Simulation summary

Within rSCAN, Mg2Zn3Se5 (R3m) is found to have a calculated smallest direct gap of 2.119 eV.